DFT results

gaseous Nb(NEt2)2, name: bis(diethylamido)niobium
functional: ωB97M-V without VV10//ωB97X-D3(BJ)
remark: not checked against measurements
mean electronic polarisability at zero frequency: 26.8 Å3

HCO* on F-precovered Ir(111), 11.6 F nm⁻², lateral cell area: 1.03 nm²
functional: rev-vdW-DF2
shortest C–Ir bond length between adsorbate and surface: 1.98 Å
shortest O–Ir bond length between adsorbate and surface: 2.14 Å
C-H bond length of the adsorbed species: 1.11 Å
C-O bond length of the adsorbed species: 1.25 Å

amorphous Si3N4 with 4.3 NH2 and 4.3 NH per nm², bis(ethylcyclopentadienyl)ruthenium adsorbed on a full inhibitor layer of pivalic acid (bound by tBuCOOH + NH2* → C5H9O2* + NH3; 3.4 per nm²), 1.16 nm² cell
functional: transition-state theory on r2SCAN+rVV10
remark: not checked against measurements; one patch of a glass that a learned potential made; the slab has a lower form; with estimated vibrations
base-10 logarithm of the rate constant for desorption of the intact molecule in s⁻¹ at 150 °C: 12.0

CpH adsorbed on Si-terminated IrSi(011) (axes b < a < c)
functional: rev-vdW-DF2
shortest C–Ir bond length between adsorbate and surface: 2.33 Å
shortest C–Si bond length between adsorbate and surface: 1.91 Å
longest carbon-carbon bond length in the adsorbate: 1.56 Å

ScAl7N8 [Cm], Ag on Sc's site, an ordered alloy
functional: HSE
remark: a charge may not be stable; the carriers may be the host's own
highest stable charge state: 4 e

aqueous [Cu(NCS)(H2O)5]⁺, octahedral, doublet, ligand bound by 1 N; ligand, in any protonation state: thiocyanate
functional: ωB97M-V/SMD//B3LYP-D4 with no outer waters
Cu charge in Knizia's intrinsic atomic orbital scheme: 1.46 e
sum of IAO partial charges over the atoms of the NCS ligand: -0.82 e
mean IAO fragment charge per aquo ligand: 0.07 e
intrinsic atomic orbital (IAO) charge of the most positive hydrogen: 0.441 e
unpaired spin population on the Cu atom: 0.80

reaction Ru(EtCp)* + O* → Ru* + cyclo[C(CH2CH3)(O)CHCHCHCH]* on Ru(0001)
functional: RPBE//rev-vdW-DF2
remark: only an estimate, as no saddle converged
E_TS − E_IS, with the reactants adsorbed separately as the initial state: 2.72 eV

amorphous In-Ga-Zn oxide (In:Ga:Zn = 4:2:3), Zn atom (bonded to 3 O and 1 H; to 4 O without the defect; 1.78 Å from the defect) at an O vacancy holding one H (charge -1; as H on metal; the missing O was bonded to 2 In and 2 Zn; nearest metals Zn at 1.8 Å, Zn at 1.9 Å, In at 2.1 Å, In at 2.5 Å and Zn at 3.6 Å)
functional: r²SCAN
remark: not checked against measurements; a learned potential made the glass; it may ionize in a larger cell; metals trap two of the electrons, and in HSE06 such forms are almost never as stable as charge +1; without the cell's charged background, about 0.2 eV higher per unit of positive charge; with the core hole its sign may differ
initial-state Zn 1s core-level binding energy shift relative to the Zn average in the defect-free film: 0.45 eV
defect-induced initial-state shift in the Zn 1s binding energy of the same atom: 0.51 eV

MoF6 adsorbed on the hydrogen-terminated Si0.5Ge0.5(100) surface with a (2×1) dimer reconstruction and a single H on each dimer atom, coverage 0.82 per nm², reacted: split into MoF4 (on Si) and 2 × F (on Si), 2 Mo-F bonds opened
functional: rev-vdW-DF2//r2SCAN+rVV10
remark: not checked against measurements; one random arrangement of the alloy; other products may be lower
energy of reactive adsorption from the gas phase, negative for exothermic adsorption: -1.12 eV

K on Ta's site in amorphous TaN, mean over sites
functional: RPBE on r2SCAN geometries
remark: not checked against measurements; a learned potential made the glass; other atoms move most in some hops; some hops don't start from their lowest state; some hops differ from the host atom's; only 1 site gave a value; sites were chosen for an easy hop of the host's atom
difference in vacancy-mediated diffusion activation energy from Ta self-diffusion, taken as barrier difference less vacancy binding energy: -1.89 eV

a 2-atom Ni cluster on Si(111), with one CH3 on each top Si atom, lowest form found, unreacted with the surface
functional: r2SCAN+rVV10
remark: this method missed its lab check; an atom lies within the surface; may include a change of the surface itself; includes the cost of raising sunken adatoms to the surface
island binding energy per atom with respect to well-separated adatoms (> 0 if bound): -0.74 eV
ΔE for detaching one adatom to infinite separation on the surface: -1.49 eV

monoclinic HfO2(001) with a bridging hydroxyl coverage of 7.6 OH/nm², reaction O-H* + Sn(NMe2)4 → O-Sn(NMe2)3* + HNMe2 (first ligand exchange), lateral cell area of 1.06 nm²
functional: r2SCAN+rVV10
remark: crowded by its periodic images
net Bader charge of the reacting H atom at the saddle point: 0.58 e
net Bader charge of the reacting Sn atom at the saddle point: 2.23 e
net Bader charge of the reacting N atom at the saddle point: -1.19 e

amorphous Al2O3 with 7.2 OH per nm², reaction O-H* + MoOCl4 → O-MoOCl3* + HCl at a full inhibitor layer of acetylacetone (enol) (bound by Hacac + OH* → C5H7O2* + H2O; 3.6 per nm²), 1.11 nm² cell, gas at 10 Pa
functional: transition-state theory on rev-vdW-DF2//r2SCAN+rVV10
remark: not checked against measurements; from a constrained structure, not a true saddle; one patch of a glass that a learned potential made; the adsorbed precursor is ionized, so this holds only at about one per cell; the slab has a lower form; with estimated vibrations
Arrhenius E_a of the reaction from the adsorbed state at 400 °C: 2.01 eV
log10 of the forward rate constant from the adsorbed state (s⁻¹) at 400 °C: -2.8

low quartz (SiO2), Pd_i
functional: HSE
remark: a lower state may be missing; this method missed its lab check
highest stable charge state: 2 e
lowest stable charge state q: -2 e

CCO_ads on rhodium (211)
functional: RPBE//rev-vdW-DF2
remark: the same calculation in rev-vdW-DF2 missed its lab check
formation energy (gas-phase references: CH4, H2O, H2): 3.30 eV

Mn at the Σ3 (112)[1-10] CTB in BCC Mo, substitutional at Mo site, 8.22 solute atoms/nm²
functional: LDA + Landauer transport
remark: the same calculation in r2SCAN missed its lab check on pure metals' clean boundaries; the solute changed the boundary's structure; the functionals differ widely on the added resistance; what a magnetic solute adds depends strongly on the functional; may not be converged
specific resistance for spin-up electrons: 1.47 fΩ m²
spin-down resistance-area product: 1.48 fΩ m²